Simulation summary

PBEsol0 gives RbSnAs (space group R3m, No. 160) (cell parameters taken from KSnAs) a calculated VBM–CBM gap of 1.48 eV.